Computed values

Li2Mg4CoAu (R-3m), (11-20) surface plane, 11.3 Å thick film by PET-MAD-S 1.6 (machine-learned potential) -> surface energy γ 1.01 J m-2
rock-salt NbC (Fm-3m), (001) surface, 8.9 Å film by DFT (PBEsol) -> surface energy γ 1.72 J m-2 [lab value: NbC (Fm-3m): mean surface energy 2.35 J/m²]
sodalite-type magnesium oxide, (001) surface plane, 9.4 Å thick film by SevenNet-l3i5 (machine-learned potential) -> surface energy γ 2.13 J m-2 [lab value: MgO (Fm-3m): surface energy 1.15 J/m² ((001) face, extrapolated to 0 K)]
ordered Hf0.5Zr0.5As2 (Pmn21), (100) surface plane, 5.5 Å thick film by MACE-MPA-0 (machine-learned potential) -> surface energy γ 1.25 J m-2
rock-salt hafnium nitride (Fm-3m), (001) surface plane, 11.3 Å thick film by DFT (PBE) (remark: doubtful: it includes the strain energy of another functional's geometry) -> surface energy γ 1.36 J m-2
GeO2 (germanium dioxide) (I41/amd), (001) surface plane, 6.8 Å thick film by DFT (PBEsol) -> surface energy γ 1.88 J m-2
CoNi2Cu (Pmm2), (110) surface, 8.0 Å film by MACE-MPA-0 (machine-learned potential) -> surface energy γ 1.89 J m-2
CdMnSeTe (R3m), (11-20) surface plane, 6.5 Å thick film by PET-OMat-S (machine-learned potential) (remark: not the ground state) -> surface energy γ 0.26 J m-2
PdNi2 (Immm), (100) surface plane, 5.3 Å thick film by DFT (PBE) -> surface energy γ 1.90 J m-2
C54 TiGe2 (Fddd), (010) surface, 10.7 Å film by MACE-MPA-0 (machine-learned potential) -> surface energy γ 1.36 J m-2
CsPbBr3 (cesium lead bromide) (Pnma), (010) surface plane, 9.0 Å thick film by PBE+D3(BJ) (remark: doubtful: it includes the strain energy of another functional's geometry) -> surface energy γ 0.28 J m-2
IrNiSi2 (Pmc21), (010) surface plane, 17.9 Å thick film by DFT (PBE) -> surface energy γ 2.58 J m-2
RuPdSi2 (P21), (001) surface plane, 4.7 Å thick film by optB86b-vdW (remark: doubtful: it includes the strain energy of another functional's geometry) -> surface energy γ 1.48 J m-2
HfTiRuCu (P4mm), (110) surface plane, 6.6 Å thick film by DFT (PBE) (remark: doubtful: it includes the strain energy of another functional's geometry) -> surface energy γ 1.98 J m-2
rock-salt zirconium carbide (Fm-3m), (110) surface plane, 11.6 Å thick film by PW91 (remark: doubtful: it includes the strain energy of another functional's geometry) -> surface energy γ 3.36 J m-2 [lab value: ZrC (Fm-3m): mean surface energy 0.9 J/m²]
ordered AlP0.5Sb0.5 (P3m1), (11-20) surface plane, 12.3 Å thick film by MACE-MPA-0+D3(BJ) (machine-learned potential) -> surface energy γ 0.65 J m-2